{"formula": "Nb3MoRu2", "sg": "Cmmm, orthorhombic", "xc": "HSE06", "lowest optical phonon at the zone centre (negative if imaginary) [cm⁻¹]": 121.8}
{"formula": "ordered Mg0.75Cd0.25S", "sg": "P-4m2, tetragonal", "xc": "PBE0-1/3", "lowest optical phonon at the zone centre (negative if imaginary) [cm⁻¹]": 65.51}
{"formula": "SiCl3", "sg": "R-3, rhombohedral", "xc": "optB88-vdW", "lowest optical phonon at the zone centre (negative if imaginary) [cm⁻¹]": 38.09}
{"formula": "Zr2Zn3Al", "sg": "Pmm2, orthorhombic", "xc": "SevenNet-0 (machine-learned potential)", "lowest optical phonon at the zone centre (negative if imaginary) [cm⁻¹]": 75.84}
{"formula": "silver metavanadate", "sg": "R-3c, rhombohedral", "xc": "PBEsol", "lowest optical phonon at the zone centre (negative if imaginary) [cm⁻¹]": -446.1}
{"formula": "strontium aluminum niobate", "sg": "Fm-3m, cubic", "xc": "HSE06", "remark": "doubtful: two programs disagree under PBEsol", "lowest optical phonon at the zone centre (negative if imaginary) [cm⁻¹]": 63.32}
{"formula": "In5AlP6", "sg": "P-4m2, tetragonal", "xc": "PET-OMat-S (machine-learned potential)", "lowest optical phonon at the zone centre (negative if imaginary) [cm⁻¹]": 48.55, "mean lattice thermal conductivity at 300 K [W/(m K)]": 30.14, "lattice thermal conductivity across the c axis at 300 K [W/(m K)]": 34.24, "lattice thermal conductivity along the c axis at 300 K [W/(m K)]": 21.94, "mean lattice thermal conductivity at 300 K with a single isotope of each element [W/(m K)]": 30.26}
{"formula": "Al4NPAs2", "sg": "P-42m", "xc": "GFN1-xTB (tight binding)", "lowest optical phonon at the zone centre (negative if imaginary) [cm⁻¹]": 74.51}
{"formula": "Hg7Se6Te", "sg": "R3m, rhombohedral", "case": "P = 0.5 GPa", "xc": "PBEsol", "lowest optical phonon at the zone centre (negative if imaginary) [cm⁻¹]": 13.01}
{"formula": "NbPd2Cu", "sg": "P4/mmm", "xc": "PBEsol", "lowest optical phonon at the zone centre (negative if imaginary) [cm⁻¹]": 112.2}
{"formula": "Ca2Rh2Hg", "sg": "Immm, orthorhombic", "xc": "BLYP", "lowest optical phonon at the zone centre (negative if imaginary) [cm⁻¹]": 66.11}
{"formula": "CrB-type niobium monoboride", "xc": "r²SCAN", "lowest optical phonon at the zone centre (negative if imaginary) [cm⁻¹]": 221.0}